Calculated properties

Mn2AgSnS4 (space group I-4, tetragonal)
functional: r2SCAN
largest atomic spin magnetic moment: 4.237 μ_B

TiMoCN (space group R3m, rhombohedral), at p = 3 GPa
functional: r2SCAN
relative volume change: -0.948 %

InGeP (space group P3m1, trigonal), biaxially strained by +0.75% in the (0001) plane
functional: r2SCAN
energy relative to the unstrained structure: 1.144 meV atom⁻¹
average in-plane stress (tensile positive): 1.084 GPa

LaTaN2O (space group Fmmm, orthorhombic), uniaxially strained by -1.5% along [100]
functional: r2SCAN
longest center-to-vertex distance in the O coordination polyhedron: 2.015 Å
avg. transverse strain εT: 0.313 %

TiPt2Al (space group Fm-3m, cubic)
functional: HSE06
density of states within about 0.2 eV of the Fermi energy: 0.596 states/eV per atom
mean carrier speed at the Fermi energy: 5.304 10⁵ m/s

Cd2V3O8 (space group C2/m, monoclinic)
functional: r2SCAN
largest atomic spin magnetic moment: 1.019 μ_B

LaYH2I4 (space group C2/m, monoclinic), constrained to the LaScH2I4 lattice
functional: rVV10
average nearest-neighbour interatomic distance: 2.712 Å
average Y-site bond length (3 nearest neighbors): 2.269 Å

Zr2GaC (space group P6_3/mmc, hexagonal)
functional: PET-MAD-S 1.6 (machine-learned potential)
remark: without LO-TO splitting
top zone-centre optical mode: 559 cm⁻¹

La3Pd2Ge2 (space group Immm)
functional: PET-OMat-S (machine-learned potential)
mean atomic volume: 25.7 Å3/atom

8H-SiC (space group P6_3mc, hexagonal)
functional: LDA
calculated minimum vertical band gap: 2.818 eV
expt.: SiC (cubic, F-43m): smallest direct gap = 6.0 eV (300 K)

Na5CuN2 (space group I4/mmm, tetragonal)
functional: PBEsol
mean atomic volume: 22.9 Å3/atom

LiBiSi2O6 (space group R3, rhombohedral)
functional: HSE06
calculated band gap Eg: 4.83 eV

MoAg (space group Pmma)
functional: LDA
remark: doubtful: it includes the strain energy of another functional's geometry
E_form: 0.48 eV atom⁻¹

Pt4CoNi (space group P4/nmm, tetragonal), +1.5% shear deformation between [110] and [001]
functional: r2SCAN
density of states within about 0.4 eV of the Fermi energy: 0.850 states/eV per atom
spin polarisation near the Fermi level: -47.58 %
largest atomic spin magnetic moment: 2.193 μ_B

IrCu3 (space group C2/m, monoclinic), +2% (001) biaxial strain, out-of-plane dimension fixed
functional: LDA
density of states within about 0.2 eV of the Fermi energy: 0.703 states/eV per atom
mean carrier speed at the Fermi energy: 3.701 10⁵ m/s

Mg4SiGe3P2As6 (space group P1), +0.75% uniaxial strain along [001]
functional: HSE06
calculated minimum vertical band gap: 1.883 eV

KNaBa2Br6 (space group R3)
functional: PET-OMAD-S (machine-learned potential)
E_form: -2.06 eV atom⁻¹

AgSbSe (space group Pnma, orthorhombic), uniaxially strained by -1.6% along [001]
functional: HSE06
a-axis lattice constant: 13.02 Å
unit cell dimension b: 4.354 Å
c-axis lattice parameter: 6.276 Å
ρ_calc: 5.760 g/cm3
average nearest-neighbour interatomic distance: 2.583 Å
shortest bond length from Sb to its first coordination sphere: 2.550 Å

LiHg2TlTe4 (space group P1, triclinic)
functional: PET-OMAD-S (machine-learned potential)
Voigt–Reuss–Hill shear modulus: 10.42 GPa
VRH Young's modulus: 27.95 GPa
highest Γ-point phonon frequency of the simulation cell: 354.0 cm⁻¹
E − E(I-42m ordering): 1.277 meV atom⁻¹
νH: 0.341
vL (polycrystal): 2.508 km s⁻¹

Ti4SnSiC2 (space group P-6m2, hexagonal), uniaxially strained by -0.5% along [11-20]
functional: PBEsol
mean atomic volume: 13.5 Å3/atom

LaPd3Ge (space group Imma)
functional: HSE06
calculated band gap Eg: 0.00 eV

InAl4As4Sb (space group I-4m2, tetragonal)
functional: GFN1-xTB (tight binding)
mean atomic volume: 23.2 Å3/atom

Al2OTeCl2 (space group Pmmn, orthorhombic), at p = 1 GPa
functional: HSE06
calculated band gap Eg: 0.00 eV

Hf2ZrVN4 (space group Pmmm, orthorhombic), at p = 12 GPa
functional: r2SCAN
mean atomic volume: 10.8 Å3/atom